First-principles data

With HSE06 ΔSCF on r²SCAN geometries, we obtain for F substituting for O adjacent to a H interstitial in MgO (charge 0, atom: F with 3 Mg at 1.89 Å, part of the defect) (remark: such values missed their lab check, which had only other elements) a F 1s core-level binding energy shift relative to substitutional F on the O site in charge state +1 of -1.98 eV. Calculations on the second transition state in the aqueous cleavage of the Si-O bond of Si(OH)2-O in the ring Si(OH)2O(SiH2O)2 (a cluster model of strained SiO2) by HF2⁻ (3 further explicit waters, etchant at 1 mol/L, associative path; at this point: Si-O breaks and H transfer) with B3LYP-D4/C-PCM yield an internuclear distance of the scissile Si–O bond to the leaving group of 1.920 angstrom and a magnitude of the imaginary wavenumber of 139 cm⁻¹. With rev-vdW-DF2//r²SCAN+rVV10, we obtain for ClF adsorbed on hydroxylated α-Al2O3(0001), with 15.3 bridging OH per nm² (coverage 0.73 per nm², intact) (remark: not checked against measurements) an adsorption energy (negative if bound) of -0.98 eV. Calculations on the gas-phase dissociation Mo(CF3)Cl5 → Mo(CF3)Cl4 + Cl with B2GP-PLYP-D3(BJ)//ωB97X-D3(BJ) (remark: not checked against measurements) yield a bond dissociation energy D_0 of 1.74 eV.